With r2SCAN, quasi-harmonic to first order, we obtain for magnesium silicon arsenide [No. 33] a mean linear thermal expansion at 300 K by r2SCAN of 5.3 10⁻⁶/K, a mean linear thermal expansion from 300 to 1000 K by r2SCAN of 6.1 10⁻⁶/K, a mean Grüneisen parameter at 300 K by r2SCAN of 0.65, a thermal pressure coefficient at 300 K by r2SCAN of 1.02 MPa/K, a thermal expansion along a at 300 K by r2SCAN of 3.4 10⁻⁶/K and a thermal expansion along b at 300 K by r2SCAN of 9.1 10⁻⁶/K. With r2SCAN, quasi-harmonic to first order, we obtain for La1 Rh1 Sn1 [No. 189] a mean linear thermal expansion at 300 K by r2SCAN of 12.7 10⁻⁶/K, a mean linear thermal expansion from 300 to 1000 K by r2SCAN of 13.0 10⁻⁶/K, a mean Grüneisen parameter at 300 K by r2SCAN of 2.09 and a thermal pressure coefficient at 300 K by r2SCAN of 3.73 MPa/K. With r2SCAN, quasi-harmonic to first order, we obtain for NiCuAl2 [P4/mmm] a mean linear thermal expansion at 300 K by r2SCAN of 13.0 10⁻⁶/K, a mean linear thermal expansion from 300 to 1000 K by r2SCAN of 14.0 10⁻⁶/K, a mean Grüneisen parameter at 300 K by r2SCAN of 1.95 and a thermal pressure coefficient at 300 K by r2SCAN of 5.93 MPa/K. Calculations on Fe23 Hf6 [No. 225] with r2SCAN, quasi-harmonic to first order yield a mean linear thermal expansion at 300 K by r2SCAN of 9.2 10⁻⁶/K, a mean linear thermal expansion from 300 to 1000 K by r2SCAN of 10.0 10⁻⁶/K, a mean Grüneisen parameter at 300 K by r2SCAN of 1.47 and a thermal pressure coefficient at 300 K by r2SCAN of 4.16 MPa/K. With r2SCAN, quasi-harmonic to first order, we obtain for BeAl2O4 [R-3] a mean linear thermal expansion at 300 K by r2SCAN of 1.9 10⁻⁶/K, a mean linear thermal expansion from 300 to 1000 K by r2SCAN of 4.0 10⁻⁶/K, a mean Grüneisen parameter at 300 K by r2SCAN of 0.39 and a thermal pressure coefficient at 300 K by r2SCAN of 0.94 MPa/K. Experimentally, BeAl2O4 (alexandrite, Pnma) has a linear thermal expansion coefficient of 6.3 10⁻⁶/K. Experimentally, BeAl2O4 (olivine, Pnma) has a Grüneisen parameter of 1.272 (298 K, ultrasonic pulse). Calculations on Fe2 O4 Sr1 [No. 4] with r2SCAN, quasi-harmonic to first order yield a mean linear thermal expansion at 300 K by r2SCAN of 10.4 10⁻⁶/K, a mean linear thermal expansion from 300 to 1000 K by r2SCAN of 11.6 10⁻⁶/K, a mean Grüneisen parameter at 300 K by r2SCAN of 0.83 and a thermal pressure coefficient at 300 K by r2SCAN of 1.84 MPa/K. Calculations on BeSiP2 [I-42d] with r2SCAN, quasi-harmonic to first order yield a mean linear thermal expansion at 300 K by r2SCAN of 4.5 10⁻⁶/K, a mean linear thermal expansion from 300 to 1000 K by r2SCAN of 6.1 10⁻⁶/K, a mean Grüneisen parameter at 300 K by r2SCAN of 0.71, a thermal pressure coefficient at 300 K by r2SCAN of 1.31 MPa/K, a thermal expansion along a at 300 K by r2SCAN of 4.7 10⁻⁶/K and a thermal expansion along b at 300 K by r2SCAN of 4.7 10⁻⁶/K. With r2SCAN, quasi-harmonic to first order, we obtain for Cu1 Mn1 [No. 129] a mean linear thermal expansion at 300 K by r2SCAN of 15.0 10⁻⁶/K, a mean linear thermal expansion from 300 to 1000 K by r2SCAN of 15.8 10⁻⁶/K, a mean Grüneisen parameter at 300 K by r2SCAN of 1.65 and a thermal pressure coefficient at 300 K by r2SCAN of 4.99 MPa/K.